At the LDA level, ZrN (I4/mmm, #139) (ε_biaxial = -0.75%, strain plane (001)) shows an electronic density of states near the Fermi level (within about 0.4 eV) of 0.313 states/eV per atom. According to r²SCAN, a neutral hafnium-site vacancy in TiHfCO (R3m, #160) (supercell size: 28 atoms) has an electronic density of states near the Fermi level (within about 0.4 eV) of 0.314 states/eV per atom. At the LAK level, neutral antisite strontium on the barium sublattice in NbZrSrBaO₆ (F4̄3m, #216) (supercell size: 40 atoms) (remark: doubtful) shows an electronic density of states near the Fermi level (within about 0.4 eV) of 0.208 states/eV per atom. At the PBE level, a selenium atom occupying a bromine lattice site in Ti₂PBr (P6̄m2, #187) ((0001) biaxial strain ε_∥ = +2% (ordered-cell indexing), 25% Se) shows an electronic density of states near the Fermi level (within about 0.4 eV) of 0.847 states/eV per atom. At the AM05 level, a neutral silicon-site vacancy (site 2 of 3) in TaSiC₂ (P3m1, #156) (supercell size: 36 atoms) shows an electronic density of states near the Fermi level (within about 0.4 eV) of 0.391 states/eV per atom. According to PBEsol, Zr4CN3 (P2/m) has an electronic density of states near the Fermi level (within about 0.4 eV) of 0.283 states/eV per atom. According to optB88-vdW, an antimony atom occupying a molybdenum lattice site in Mo₂WTaSe₈ (P6̄m2, #187) (25% Sb doping) has an electronic density of states near the Fermi level (within about 0.4 eV) of 0.275 states/eV per atom. At the PBE level, a neutral Y-on-Pb antisite in YAuPb (F-43m) (24-atom cell) (remark: doubtful) shows an electronic density of states near the Fermi level (within about 0.4 eV) of 0.290 states/eV per atom. At the LAK level, a tungsten atom occupying a tantalum lattice site in ordered Ta₀.₅Nb₀.₅N (P6̄m2, #187) (on 1 of 8 sublattice sites) shows an electronic density of states near the Fermi level (within about 0.4 eV) of 0.073 states/eV per atom. According to PBEsol, FeHf₃Sc₃Te₂ (Amm2, #38) has an electronic density of states near the Fermi level (within about 0.4 eV) of 0.894 states/eV per atom. According to GFN1-xTB (tight binding), a neutral sulfur-site vacancy (site 4 of 4) in Mo₂WNbS₈ (Pmm2, #25) (supercell size: 24 atoms) has an electronic density of states near the Fermi level (within about 0.4 eV) of 0.198 states/eV per atom. At the LDA level, Hf₄C₃N (Pm3̄m, #221) (remark: doubtful) shows an electronic density of states near the Fermi level (within about 0.4 eV) of 0.181 states/eV per atom. At the PBE+D3(BJ)-ATM+SOC level, YMg (P6̄m2, #187) shows an electronic density of states near the Fermi level (within about 0.4 eV) of 1.151 states/eV per atom. At the PBE+D3(BJ) level, a phosphorus atom occupying a selenium lattice site (site 6 of 6) in Pt₃SnS₂Se₆ (P3m1, #156) (on 1 of 24 sublattice sites) shows an electronic density of states near the Fermi level (within about 0.4 eV) of 0.207 states/eV per atom. According to PBE, a lead atom occupying a mercury lattice site in HgCu₃C (R3̄m, #166) (on 1 of 7 sublattice sites) has an electronic density of states near the Fermi level (within about 0.4 eV) of 0.286 states/eV per atom. According to PBE, an iron atom occupying a ruthenium lattice site in ZnRu₂Si (P4/mmm, #123) (25% Fe doping) has an electronic density of states near the Fermi level (within about 0.4 eV) of 0.744 states/eV per atom, a spin polarisation in the vicinity of the Fermi level of -43.87 %, a total spin magnetic moment of the cell of 1.95 μ_B and a largest local spin magnetic moment μ_spin of 1.550 μ_B. According to PBE, a selenium atom occupying a sulfur lattice site in spinel Co₃S₄ (12.5% Se doping) has an electronic density of states near the Fermi level (within about 0.4 eV) of 0.630 states/eV per atom. At the LDA level, Ni11Ge2Te4 (P4mm) shows an electronic density of states near the Fermi level (within about 0.4 eV) of 0.667 states/eV per atom. According to r²SCAN, Sb substituting for Ge in GeSi7 (R3) (1 in 4) (remark: doubtful) has an electronic density of states near the Fermi level (within about 0.4 eV) of 0.153 states/eV per atom. According to PBE, Ti₂Zr₄NbHfSi₈ (Pm, #6) has an electronic density of states near the Fermi level (within about 0.4 eV) of 0.379 states/eV per atom and a mixing energy relative to HfZr₂TiSi₄ and NbZr₂TiSi₄ in the Pm structure of -4.115 meV atom⁻¹. At the PBE level, Mn substituting for Sc in BaSc4Si3 (P4/mmm) (25% Mn) shows an electronic density of states near the Fermi level (within about 0.4 eV) of 0.770 states/eV per atom, a spin polarisation in the vicinity of the Fermi level of -13.41 %, a total spin magnetic moment of the cell of 3.155 μ_B and a largest local spin magnetic moment μ_spin of 3.626 μ_B. According to PBE, a bismuth atom occupying a tantalum lattice site (3-fold site) in Ta₃CN₂ (Amm2, #38) (8.33% Bi doping) has an electronic density of states near the Fermi level (within about 0.4 eV) of 0.295 states/eV per atom. At the r²SCAN level, V substituting for Ti (next to 4 C and 2 N) in Ti5C2N3 (C2/m) (1 in 15) shows an electronic density of states near the Fermi level (within about 0.4 eV) of 0.328 states/eV per atom. According to PBEsol, a neutral hafnium-site vacancy in Hf₂CSn MAX phase (P6₃/mmc, #194) (supercell size: 32 atoms) has an electronic density of states near the Fermi level (within about 0.4 eV) of 0.300 states/eV per atom. According to PBEsol, a neutral silicon-site vacancy in FeB-type LaSi (Pnma, #62) (supercell size: 32 atoms) has an electronic density of states near the Fermi level (within about 0.4 eV) of 0.876 states/eV per atom. According to SCAN, α-Al₁₁La₃ has an electronic density of states near the Fermi level (within about 0.4 eV) of 0.351 states/eV per atom. At the RPBE level, NbSe2 (Cm) (remark: doubtful) shows an electronic density of states near the Fermi level (within about 0.4 eV) of 0.703 states/eV per atom. At the PBE level, a scandium atom occupying a titanium lattice site in Al₆TaTi (P4/mmm, #123) (doped at 1 in 4, biaxially strained by +1% in the (001) plane) shows an electronic density of states near the Fermi level (within about 0.4 eV) of 0.332 states/eV per atom. According to r²SCAN, a neutral aluminum-site vacancy (4-fold site) in Al₃S₄ (Fd3̄m, #227) (supercell size: 56 atoms) has an electronic density of states near the Fermi level (within about 0.4 eV) of 0.149 states/eV per atom. According to PBE, Pd2Pt2Cd8Mg3Zn (Fmm2) has an electronic density of states near the Fermi level (within about 0.4 eV) of 0.369 states/eV per atom and a mixing energy relative to PdPtCd₄Zn₂ and PdPtCd₄Mg₂ in the Pmm2 structure of -2.989 meV atom⁻¹. At the r²SCAN level, PtSi₄ (P4/nbm, #125) shows an electronic density of states near the Fermi level (within about 0.4 eV) of 0.307 states/eV per atom. According to optB88-vdW, a neutral W-on-Mo antisite (site 2 of 2) in WMo4C5 (Amm2) (30-atom cell) has an electronic density of states near the Fermi level (within about 0.4 eV) of 0.200 states/eV per atom.